First-principles data

ZnAgAu2 (No. 123) (at 6 GPa) was studied in AM05, where its near-Fermi-level density of states (DOS, window half-width ≈ 0.2 eV) equals 0.266 states/eV per atom and its mean magnitude of the group velocity on the Fermi surface equals 10.58 10⁵ m/s.
Within rev-vdW-DF2, ZrAuGe (P-6m2) is found to have a volume of 18.4 Å3/atom.
ordered Ga0.5Al0.5Te (No. 62) was studied in TASK, where its hole effective mass mh* harmonically averaged over directions equals 0.808 m₀.
Within PBEsol, Ba3Pt2AuAs3 (R32) is found to have a computed Eg of 0.00 eV.
Within HSE06, ordered Hg0.5Zn0.5SnBi2 (No. 82) is found to have a ΔEf of 0.06 eV/atom.
Within PBEsol, ScO2 (No. 2) (uniaxial strain ε = +1% along [001]) is found to have a near-Fermi-level density of states (DOS, window half-width ≈ 0.2 eV) of 0.310 states/eV per atom, an elastic strain energy of 0.442 meV atom⁻¹ and a uniaxial stress (tension positive) of 1.327 GPa.
Within r2SCAN, Hg2Zn3Se4Te (R3m) (at 8 GPa) (remark: without LO-TO splitting) is found to have a highest Γ-point phonon frequency of 269 cm^-1.
Within PBEsol+DMFT, Cu3Cd3S2Se4 (No. 164) is found to have a largest local d moment surviving at long times in the paramagnet of 0.028 Bohr magnetons, a maximum equal-time d-shell moment of 0.500 Bohr magnetons and a quasiparticle mass enhancement of 1.011.